Calculated properties

PtTi4Al5 [No. 83], -1.2% uniaxial strain along [001] | BLYP | near-Fermi-level density of states (DOS, window half-width ≈ 0.2 eV): 0.623 states/eV per atom